Simulation summary

AgPt<sub>12</sub>Zn<sub>3</sub> (P4/mmm, tetragonal), neutral Ag-on-Zn antisite (site 1 of 2), supercell size: 32 atoms by PBEsol → density of electronic states g(E) within roughly 0.4 eV on either side of the Fermi level 0.790 states/eV per atom
AsGa<sub>7</sub>Sb<sub>6</sub> (Imm2, orthorhombic), neutral Sb-on-Ga antisite (site 2 of 4), vs. pure elements, 28 atoms/cell by r2SCAN → formation enthalpy 2.08 eV
IrRhZnGa (F-43m), (110) surface, 8.5 Å film by HSE06 (remark: doubtful) → density of electronic states g(E) within roughly 0.2 eV on either side of the Fermi level 0.374 states/eV per atom
EuRbS<sub>2</sub> (R-3m, rhombohedral), Sb substitutional on S, substitution level 1/14 by r2SCAN → density of electronic states g(E) within roughly 0.4 eV on either side of the Fermi level 0.946 states/eV per atom, spin polarization near the Fermi level 99.87 %, M<sub>tot</sub> per cell 47 Bohr magnetons, highest spin moment of any atom 6.649 Bohr magnetons
CuF<sub>12</sub>V<sub>2</sub> (P-1, triclinic) by rVV10 (remark: doubtful) → electron effective mass m* 6.53 mₑ
Nb<sub>9</sub>TaZr (Cm, monoclinic) by r2SCAN → average volume per atom 18.4 Å³ per atom
P2 Pd1 Rh1 Sr1 (I-4m2, No. 119) by HSE06 (remark: doubtful: it includes the strain energy of another functional's geometry) → E<sub>f</sub> -0.94 eV atom⁻¹
GaPdU (P31m, trigonal) by PBEsol → cell length a 6.767 Å, unit-cell parameter c 4.190 Å
CrIr<sub>2</sub>Rh (I-4m2, tetragonal), (100) slab, 7.5 Å thin film by r2SCAN+rVV10 → magnetic moment per atom 0.60 Bohr magnetons per atom
L12 TaCo3 (Pm-3m), Sb substituting for Co, 1 in 24 by r2SCAN+rVV10 → density of electronic states g(E) within roughly 0.4 eV on either side of the Fermi level 0.705 states/eV per atom
Ag<sub>3</sub>Mg<sub>3</sub>Pd<sub>2</sub> (P-62m, hexagonal), (10-10) slab, 12.6 Å thin film by PBEsol → work function φ 4.04 eV
Fe<sub>2</sub>LuSi<sub>2</sub> (I4/mmm, tetragonal), neutral Fe vacancy, vs. pure elements, 25 atoms/cell by r2SCAN (remark: doubtful) → formation enthalpy 0.46 eV